DFT results

## La$_{3}$In$_{2}$Al in P$\bar{3}$m1
r2SCAN meta-GGA results
bare plasma frequency ω$_{pl}$: 2.95 eV
v$_{F}$,rms: 5.41 ×10⁵ m/s
ρ$_{0λ}$ product: 36.4 ×10⁻¹⁶ Ω m²
minimum unscreened plasma frequency: 2.60 eV
largest principal plasma frequency: 3.11 eV
product of bulk resistivity and mean free path (ρ$_{0λ}$) along the optimal axis: 31.6 ×10⁻¹⁶ Ω m²

## RbBrCl in I4/mmm
r2SCAN+rVV10 results
calculated min. direct gap: 2.66 eV

## C28H32N2Si2 in P-1
r2SCAN+rVV10 results
elastic stiffness C44: 9.0 GPa
elastic stiffness C55: 5.5 GPa
elastic stiffness C66: 8.3 GPa
elastic stiffness C14: -3.6 GPa
elastic stiffness C15: 2.0 GPa
elastic stiffness C16: -3.2 GPa

## PrSi (praseodymium monosilicide) in Pnma
r2SCAN meta-GGA results
absorptive part ε$_{2}$ of the interband dielectric function averaged from 800 to 2500 nm: 18

## HfCo$_{4}$Zn in F$\bar{4}$3m
r2SCAN meta-GGA results
net magnetic moment μ: 0.94 μB/atom

## Li3Pm2YTe6 in C2/m
r2SCAN+rVV10 results
effective mass of holes along c*: 0.24 m_0
hole eff. mass (a direction): 1.4 m_0
hole effective mass along [010]: 1.4 m_0

## YVSeS$_{3}$ in P$\bar{1}$
r2SCAN+rVV10 results
4d orbital population per Y atom (occupied states): 1.8
3d orbital population per V atom (occupied states): 3.7
normalized first moment of the occupied V 3d projected density of states about the VBM: -2.57 eV
4p orbital population per Se atom (occupied states): 4.4
normalized first moment of the occupied Se 4p projected density of states about the VBM: -1.61 eV
3p orbital population per S atom (occupied states): 4.5

## C$_{3}$H$_{5}$NO$_{3}$ in P2$_{1}$/c
r2SCAN+rVV10 results
mean atoms-in-molecules (AIM) charge on C: 1.19 e
mean atoms-in-molecules (AIM) charge on H: 0.30 e
mean atoms-in-molecules (AIM) charge on O: -1.25 e
mean atoms-in-molecules (AIM) charge on N: -1.32 e

## GdCo2B2 in I4/mmm
r2SCAN meta-GGA results
(ρλ)_max (worst transport axis): 18.6 ×10⁻¹⁶ Ω m²
degree of spin polarization of the current: 12 %

## Y$_{2}$PtSe in R$\bar{3}$m
r2SCAN meta-GGA results
average volume per atom: 24.5 A^3/atom

## FeBrCl$_{2}$ in Imma
r2SCAN+U+rVV10 results
average on-site plus induced spin moment μ$_{s}$ per Fe: 5 μ_B

## PdAuGe$_{2}$ in P$\bar{3}$m1
r2SCAN meta-GGA results
4p orbital population per Ge atom (occupied states): 2.7
Ge 4p-band center vs. E$_{F}$ (occupied states): -3.64 eV